Formula	Space group	Theory	Result
12R-Rb₂LiFeF₆	-	HSE06	calculated minimum direct band gap 4.84 eV
SrGa₃(BO₃)₄	R32	r2SCAN	volume per atom 10.0 A^3/atom
Zn₄MnSe₅	R3m	r2SCAN	average electron effective mass 0.16 m₀
RbKLiAlF6	R-3m	r2SCAN	main component Vzz of the EFG tensor at Rb 1.34 ×10²¹ V/m²; quadrupole asymmetry parameter for rubidium 0.00; Rb quadrupolar coupling magnitude 4.31 MHz; highest zero-field quadrupole resonance frequency of the Rb nuclei 2.16 MHz; main component Vzz of the EFG tensor at K 0.143 ×10²¹ V/m²; quadrupole asymmetry parameter for potassium 0.00
TiNiSi-type LaPdSn	-	r2SCAN	real part of the dielectric function at 633 nm 5.5; optical dielectric constant (imaginary part, 633 nm) 14
Ba3Ir4In4	I-43m	r2SCAN	In quadrupolar coupling magnitude 398 MHz; highest zero-field quadrupole resonance frequency of the In nuclei 66.3 MHz
Ge₄Se₉	Pca2₁	r²SCAN+rVV10	energy above the convex hull 6 meV atom⁻¹; E_coh 3.39 eV per atom; theoretical density 4.38 g/cm3
(NH₄)₂C₄O₄ (diammonium squarate)	C2/m	r²SCAN+rVV10	effective electron mass at 14° to the c direction 0.99 m₀; effective electron mass at 14° to the a* axis 2.5 m₀; electron m* (∥ b) 25 m₀
Sr2Pa(SH)S4	Cmc21	r2SCAN	electron effective mass along the a axis 5.4 m₀; effective mass of electrons along the crystallographic c axis 12 m₀
PdPtZn₂	Fm-3m	r2SCAN	ΔEf -0.61 eV per atom
RaV₂F₆	P-31m	r²SCAN+U	average electron effective mass 0.53 m₀
Y5RuAu2	Pbam	r2SCAN	volume per atom 25.1 A^3/atom
ZnAu₂Cl₈	C2/c	r²SCAN+rVV10	volume per atom 24.7 A^3/atom
Sc₄Mn₃Al₁₆	P4/mmm	r2SCAN	modulus of rigidity 53.8 GPa; E-modulus 134 GPa; ν 0.25; theoretical density 3.29 g/cm3; bulk modulus (K) 88.8 GPa; universal anisotropy index A^U 0.19
La₅CS₄	I4/m	r2SCAN	wavelength of the dip in R(λ) 540 nm; reflectance at the dip 15 %
ZnNiP₂O₇	P2₁/c	r²SCAN+U	nearest-neighbour bond length d(P–O) 1.50 Å; nearest-neighbour bond length d(Zn–O) 1.95 Å; nearest-neighbour bond length d(Ni–O) 2.03 Å